Simulation summary

| Formula | Symmetry | System | Theory | Result |
|---|---|---|---|---|
| tetragonal Ba4Ru3O10 | #139 | - | r²SCAN | spin wave stiffness 148 meV Å²; exchange stiffness 1.6 pJ/m |
| tetragonal NiPd9Cu2 | #123 | - | r²SCAN | energy above hull 14 meV/atom |
| tetragonal Cu2AuPSe4 | #121 | - | r²SCAN | quadrupole coupling size (Au) 207 MHz; highest NQR line (Au) 103 MHz |
| Pu3PtIn3Ge2 | P-62m | - | r²SCAN | field gradient Vzz (Pt) -0.97 ×10²¹ V/m²; field gradient's asymmetry (Pt) 0.00 |
| orthorhombic SrAuZn2Sn | #44 | Mössbauer signal from 197Au nuclei | r²SCAN | quadrupole splitting (Au) 1.66 mm/s; field gradient Vzz (Au) 14.5 ×10²¹ V/m²; field gradient's asymmetry (Au) 0.68 |
| tetragonal Sm2Ti2O5S2 | #139 | - | r2SCAN0 | formation energy -3.3 eV/atom |
| cubic CdPd3O4 | #223 | - | HSE06+SOC | undoped carriers of each sign (300 K) 6.6e+16 per cm³; undoped carriers of each sign (600 K) 3.9e+18 per cm³; undoped carriers of each sign (900 K) 2.1e+19 per cm³ |
| monoclinic Rb3CuO2 | #14 | CB electrons | HSE06+SOC | Seebeck coefficient at 900 K (doping 1e+21 per cm³) -59 μV/K |